Calculated properties

At the HSE06 (partly with r²SCAN force constants) + T-matrix and Boltzmann transport level, Ti on Si's site in β-Si3N4 (space group P63/m) (neutral, 1e20 defects/cm³, 300 K, relaxation-time approximation) (remark: the same calculation in r2SCAN missed its lab check; this method makes the pure crystal's conductivity far too high) shows a 50% accumulation frequency of the lattice thermal conductivity of 3.4 THz and a phonon mean free path ℓ at which the normalised accumulated κ is 50% of 380 nm. At the r²SCAN-D4/SMD//B3LYP-D4 level, Si–H bond scission by HF₂⁻(aq) in the Si(OSiH₃)(SiH₃)₂–H cluster representing the native oxide of Si (with 3 extra explicit water molecules and 1 M etchant, via an associative route) (remark: this method missed its lab check; rough, as its top isn't a saddle) shows a Gibbs free energy barrier at 25 °C (largest rise from the reactants or any preceding minimum) of 86.7 kJ/mol and a lg(k/s⁻¹) per bond from Eyring theory at 25 °C and c(etchant) = 1 mol/L of -2.4. At the BEEF-vdW on rescaled rev-vdW-DF2 geometries level, W in place of one Si atom 4.1 Å below the Si-terminated NbSi2(10-12) surface (remark: the same calculation in rev-vdW-DF2 missed its lab check on pure metals) shows an E_sub (W replacing Si, solid W and Si as references) of 2.41 eV. At the RPBE//rev-vdW-DF2 level, SiOC(CH₃)(CHC(CH₃)(O)) on NiSi(111), mixed Ni/Si termination (remark: the same calculation in rev-vdW-DF2 missed its lab check; the surface itself rearranges) shows a ΔE_form (ref. CH₄(g), H₂O(g), SiH₄(g), H₂(g)) of 5.21 eV.